Calculated properties

With optB88-vdW//rev-vdW-DF2, we obtain for the reaction SiCl4* → SiCl3* + Cl* on Co/Si-terminated CoSi(100) precovered with 3.4 PF3 per nm² (1.17 nm² cell) (remark: the same calculation in rev-vdW-DF2 missed its lab check on clean surfaces' barriers; any barrier to entering the layer is left out; DFT didn't follow the whole path) a TS energy vs. gas-phase reactant of -0.35 eV.

With rev-vdW-DF2, we obtain for the band of the C-H stretch of CH3 bonded to C (the lower in wavenumber of 2 such; 2 modes per cell) at the reacting site after the step SiH3(NiPr2) → SiH3* + NiPr2* on bare Ru(0001) (1.0 nm² cell) (remark: the product may have lower forms) a ⟨d⟩ of the stretching bonds of 1.114 angstrom.

With HSE06 on r²SCAN geometries, we obtain for a Ga atom (bonded to 4 O; 2.98 Å from the defect) at interstitial H (charge -1; as H on metal; nearest metals Zn at 1.7 Å, Zn at 1.8 Å, In at 3.0 Å, Ga at 3.0 Å and In at 3.2 Å) in In-Ga-Zn oxide (amorphous, 2:1:2 metal atomic ratio) (remark: such values missed their lab check; a learned potential made the glass; usually not the lowest form at this charge) a C_Q(⁷¹Ga) of 15.1 MHz.

With HSE06 on r²SCAN+rVV10 geometries, we obtain for ZnO in the flat-layer P6_3/mmc-type hexagonal structure (planarity imposed), 8.33% of cation sites occupied by Cd (epitaxially strained to the (0001) plane of the wurtzite phase at +2% biaxial strain, single Zn44Cd4O48 SQS) (remark: this method missed its lab check) a theoretical band-gap energy (counting any defect levels) of 2.62 eV.

Calculations on V_O near the a-Y2O3/a-SiO2 interface (5.6 Å deep in the a-SiO2 layer measured from interface 1, bonded to 2 Si) with DFT-HSE06 (remark: one site in one model; includes a wider rearrangement of the stack; an unsure charge correction; this method missed its lab check; includes rebonding) yield a configuration coordinate displacement ΔQ for the +2/0 transition of 19.9 amu^½ Å.

With DFT-r2SCAN, we obtain for an O atom (bonded to 3 Ga; 2.30 Å from the defect) at interstitial H (charge -1; as H on metal; nearest metals Ga at 1.6 Å, Ga at 2.0 Å, Ga at 2.7 Å, Ga at 2.9 Å and Ga at 2.9 Å) in a-Ga2O3 (remark: such values missed their lab check; a learned potential made the glass; usually not the lowest form at this charge) a nuclear quadrupole coupling constant C_Q of ¹⁷O of 5.67 MHz and an EFG asymmetry parameter η of 0.43.

Calculations on an O atom (bonded to 2 In and 1 Ga; 3.15 Å from the defect) at an O vacancy holding two H (charge +2; as one H on metal and a hydroxyl; the missing O was bonded to 1 In and 2 Ga; nearest metals Ga at 1.8 Å, Ga at 2.0 Å, In at 2.6 Å, In at 3.3 Å and In at 3.3 Å) in amorphous In-Ga oxide (In:Ga = 2:1) with LAK on r²SCAN geometries (remark: such values missed their lab check; a learned potential made the glass; includes a lasting rearrangement of the glass) yield a nuclear quadrupole coupling constant C_Q of ¹⁷O of 4.70 MHz.

With DD-r²SCAN, we obtain for Au on Hf's site in HfZrO4 (space group Pc) (net spin 1 μB at charge -4 and 0 μB at charge -5, in a metastable form at charge -4) (remark: one charge is never the lowest (negative U); it has rearranged away from the named sites; an unsure charge correction) a (5-/4-) thermodynamic transition level above the valence band edge of 4.03 eV and a (5-/4-) thermodynamic transition level below the conduction band edge of 2.30 eV.

With r²SCAN on HSE06 geometries, we obtain for the complex formed by nitrogen-site arsenic and gallium-site calcium in wurtzite gallium nitride (space group #186) (charge 0, spin 1/2, about C3v symmetry, nucleus: N with 3 Ga at 1.88 to 1.91 Å and 1 Ca at 2.19 Å, 3.52 Å from the atom with the most spin, mean of 3 alike) (remark: in a test radical the isotropic part was over 25% off the all-electron value) an a_iso(¹⁴N) of 2.02 MHz and a ¹⁴N anisotropic hyperfine constant b (A∥ = a + 2b) of 1.36 MHz.

With r²SCAN+rVV10, we obtain for Zn-for-Ga substitution at the (21-30) 180° domain wall of wurtzite-structure GaN (IDB*, kink density 1 per 2.5 cells, wall displacement via kink migration, charge -1, wall coverage one defect per 87 Å²) a minimum Zn bond length at the lowest-energy domain-wall site of 1.98 angstrom, a q_Bader(Zn) at the most stable domain-wall site of 1.11 e, a shortest Zn bond length in the preferred domain of 2.01 angstrom and a Bader charge of Zn in its preferred domain of 1.12 e.

Calculations on an ordered monolayer of the alkene C10H20 (C-H* + R-CH=CH2 → C-CH2CH2R*, R = octyl) on H-terminated diamond(111), with one H on each top C atom with r²SCAN+rVV10 on rev-vdW-DF2 geometries (remark: this kind of calculation missed its lab check) yield a surface coverage that minimizes the energy per molecule (out of 3.65, 4.56 and 5.21) of 4.56 molecules/nm².

With rev-vdW-DF2, we obtain for an ordered monolayer of C6H6O (R-OH → RO* + ½ H2, R = phenyl) on clean Ag(111) single-crystal surface (4.63 molecules/nm², 2 per cell) an average number of molecule–surface bonds of 3 per molecule and an avg. bond length, adsorbate O to substrate Ag of 2.32 angstrom.

Calculations on Be1 Pd3 (space group #63) ((101) single crystal, in-plane transport perpendicular to [10-1], fully diffuse surface scattering (p = 0)) with r²SCAN + a Boltzmann size-effect model (remark: not checked against measurements; its bulk resistivity comes from a calculation that missed its lab check) yield a ρ(295 K) of a square wire, w = h = 5 nm of 34.0 μΩ-cm, a ρ(295 K) of a square wire, w = h = 10 nm of 19.4 μΩ-cm and a ρ(295 K) of a square wire, w = h = 20 nm of 12.2 μΩ-cm.

With optB88-vdW//rev-vdW-DF2, we obtain for the reaction SiH2Cl2* → SiH2Cl* + Cl* on Si-terminated NbSi2(10-12) precovered with 7.8 CH3 per nm² (1.53 nm² cell) (remark: the same calculation in rev-vdW-DF2 missed its lab check on clean surfaces' barriers; the surface itself rearranges; the layer rearranges into a higher form than its reference, and a lower one may exist; may include a further rebuilding of the surface; any barrier to entering the layer is left out) a TS energy vs. gas-phase reactant of 0.71 eV.

With B2GP-PLYP-D3(BJ)//ωB97X-D3(BJ), we obtain for the gas-phase dissociation MgCpCl → MgCp + Cl (remark: not checked against measurements) a D_0 of 4.84 eV.

With DFT-HSE06, we obtain for Ge on Se's site in Zn4SeS3 (space group P-43m) (an ordered alloy) (remark: this charge state isn't settled) a shortest Ge–S separation, defect charge +4 of 2.36 angstrom, a magnitude of the Ge displacement from its lattice site for defect charge +4 of 1.86 angstrom, a shortest Ge–Zn separation, defect charge +1 of 2.60 angstrom, a magnitude of the Ge displacement from its lattice site for defect charge +1 of 0.00 angstrom, a shortest Ge–Zn separation, defect charge 0 of 2.43 angstrom and a magnitude of the Ge displacement from its lattice site for defect charge 0 of 0.03 angstrom.

Calculations on Ni(CO)4(ads) → Ni(CO)3(ads) + CO(ads) on NiAl(110) (Al/Ni termination, Al precoverage 12.8 nm⁻²) (supercell area of 0.94 nm²) with optB88-vdW//rev-vdW-DF2 (remark: the same calculation in rev-vdW-DF2 missed its lab check on clean surfaces' barriers; the surface itself rearranges; the saddle has no imaginary mode on a rigid slab) yield a reverse barrier referenced to the products adsorbed separately of 0.85 eV.

With r²SCAN+rVV10, we obtain for the reaction P2(g) → P2* (adsorption of a growth species) on clean (110) surface of AlAs (cell area 1.36 nm²) a change in the cell's outward dipole (with the molecule adsorbed, from the slab before adsorption) of -0.08 e Å.

Calculations on the aqueous cleavage of the Ge-N bond of GeF3-NH2 (a cluster model of the oxidised surface of a nitride of Ge) by OH⁻ (3 further explicit waters, etchant at 1 mol/L, an alternative to the lowest path found, associative path) with ωB97M-V/SMD//B3LYP-D4 (remark: this method missed its lab check) yield a largest free energy barrier at 25 °C measured from the reactants or any preceding minimum of 45.6 kJ mol⁻¹.

Calculations on the reaction Ca* + MoF6(g) → [1 Mo in Ca's place, with 4 F adsorbed]* + CaF2(g) at a top Ca atom (originally bonded to 5 O) on bare (100) facet of CaO (1.37 nm² supercell) with r²SCAN+rVV10 (remark: not checked against measurements) yield a reaction energy ΔE of the surface conversion of -4.39 eV.

Calculations on copper occupying ruthenium sites at a Σ7 (321)/[-111] symmetrical tilt boundary in RuAl with the CsCl structure (solute coverage of 1.0 nm⁻²) with DFT-r2SCAN (remark: not checked against measurements) yield a ΔE_seg, most stable site, referenced to the like site in bulk RuAl (negative for binding) of -0.57 eV.

With r²SCAN with semicore states, we obtain for a Ga atom (bonded to 4 O at 1.82 to 1.89 Å) (the higher in coupling of 2 such) in Ga-Zn-O in the amorphous phase (Ga:Zn at. ratio 1:1) (quenched structure 6, no defects) (remark: such values missed their lab check; a learned potential made the glass) a C_Q(⁷¹Ga) of 17.3 MHz.

Calculations on the surface reaction CHCCH(CH)O_ads → CHCHO_ads + CHC_ads over Ir(100) with harmonic transition-state theory on RPBE//rev-vdW-DF2 yield a log10(k1/s⁻¹), forward step, T = 200 °C of 7.9, a log10(k1/s⁻¹), forward step, T = 300 °C of 8.9, a log10(k1/s⁻¹), forward step, T = 400 °C of 9.6 and a log10 of the reverse rate coefficient in s⁻¹ per surface site at 300 °C, for unit coverages of the reacting species of 1.0.

Calculations on the ligand transfer F* + TiCl4 → Cl* + TiFCl3, which hands Cl to the added Al atom (originally bonded to 5 F; already with 1 Cl in place of as many F) on α-AlF3(01-12) carrying one AlF3 adspecies (1.92 nm² supercell) with transition-state theory on rev-vdW-DF2//r²SCAN+rVV10 (remark: r2SCAN+rVV10 missed its lab check on barriers; a higher saddle may lie on the way; a lower path may exist; the barrier may be largely the molecule's release from another site; the products lie above the transition state) yield a log10 of the reaction rate per free site (s⁻¹) from the gas at 1 Torr and 250 °C of -0.2, a log10 of the reaction rate per free site (s⁻¹) from the gas at 1 Torr and 350 °C of 0.3, a log10(k/s⁻¹) from the adsorbed state at 150 °C of -2.3, a log10(k/s⁻¹) from the adsorbed state at 250 °C of 1.1 and a log10(k/s⁻¹) from the adsorbed state at 350 °C of 3.4.

Calculations on the reaction SiH2Cl* → SiH2* + Cl* (decomposition of an adsorbed fragment; the group's Cl moves to a surface Si atom that is three or more bonds from its site, and its Si atom bonds to a surface Si atom that is two bonds from its site) at the two atoms of one dimer (Si-SiH2Cl and Si-Cl) on otherwise clean Si(001) 2×1 surface with one C atom in the nearest equivalent outermost-layer site not bonded to the site (2.36 nm² supercell) with rev-vdW-DF2//r²SCAN+rVV10 (remark: not checked against measurements; the reference surface relaxed to a lower form) yield a ΔEr to the product at the lowest-energy site found of -0.56 eV.

With rev-vdW-DF2, we obtain for the band of the Ga-O stretch of OH bonded to Ga (2 modes per cell) at the reacting site after the step O-HfCl3* + H2O → O-HfCl2(OH)* + HCl (earlier: HfCl4 binds at O-H and loses Cl as HCl) on amorphous InGaZnO4 surface carrying 6.9 × 10¹⁴ OH/cm² (1.2 nm² surface cell) (remark: one small patch, and a learned potential made the glass; other bonds also changed, which the equation doesn't show; the product may have lower forms) a ⟨d⟩ of the stretching bonds of 1.825 angstrom.

Calculations on aluminum-site cadmium in α-aluminum oxide (charge 0, spin 1/2, about C1 symmetry, nucleus: Cd with 6 O at 2.03 to 2.23 Å, part of the defect, 2.18 Å from the atom with the most spin) with r²SCAN on HSE06 geometries (remark: the isotropic part lacks core polarization) yield an isotropic hyperfine parameter a(¹¹¹Cd) of 309 MHz and an anisotropic ¹¹¹Cd hyperfine coupling constant b (A∥ = a + 2b) of -65.1 MHz.

With r²SCAN molecular dynamics, we obtain for one impact of a neutral 5 eV Cl atom on bare TiN(100) (incident along the normal, on a line that passes 1.08 Å from N at the top and 1.12 Å from Ti 0.2 Å below the top, slab at 0 K, at the moment of the greatest force on the projectile) (remark: one trajectory, not a mean) a F_projectile of 19.2 eV/Å, a rNN(projectile–Ti) of 1.80 angstrom, a projectile depth d below the host's uppermost atom (d < 0 above it) of -1.29 angstrom and a projectile's kinetic energy of 1.02 eV.

With CCSD(T)//ωB97X-D3(BJ), we obtain for the gas-phase formation of Al(CH3CH2O)(CH3)Cl and CH4 from Al(CH3)2Cl and CH3CH2OH by protonolysis an enthalpy change of the reaction at 298 K of -143.1 kJ mol⁻¹.

Calculations on P on Si's site next to interstitial H in α-quartz SiO2 (space group P3221) (net spin 0 μB at charge +2 and 1 μB at charge +1) with DFT-HSE06 (remark: it has rearranged away from the named sites; one charge is never the lowest (negative U); the pair isn't bound at some charges; such values missed their lab check) yield a Franck–Condon energy EFC in final charge state +2, from the ground-state geometry of initial charge state +1 of 4.66 eV.

Calculations on cubic BN (F-43m) with Ge on 6.25% of the N sites (5.3×10²¹ cm⁻³) (periodic array of neutral dopants, at the undoped r2SCAN lattice, site symmetry -43m, no spin-orbit coupling) with HSE06 on r²SCAN geometries (remark: not checked against measurements; another form is close in energy, and other methods may prefer it; its carriers are neither clearly free nor bound; the valence band edge is ill-defined) yield a theoretical mean energy of the second-lowest majority-spin in-gap impurity band relative to the VBM of 1.75 eV, a theoretical E_min − E_VBM of the second-lowest majority-spin impurity band in the gap of 1.42 eV, a theoretical E_top − E_VBM of the second-lowest majority-spin impurity band in the gap of 2.11 eV, an occupation of the second majority-spin in-gap impurity band counted up from the lowest of 100 %, a second-lowest majority-spin in-gap impurity-band weight on Ge of 32 % and a neighbor-atom character around Ge of the second-lowest in-gap impurity band in the majority-spin channel of 26 %.

With PW6B95-D3(BJ)//ωB97X-D3(BJ), we obtain for the gas-phase formation of Pt(CH3)I(CO)2 and CH4 from Pt(CH3)2(CO)2 and HI by protonolysis (remark: the same calculation in ωB97M-V missed its lab check on activation energies) a H(TS) − H(separated reactants) at 298 K on the singlet (S = 0) surface of 57.3 kJ mol⁻¹.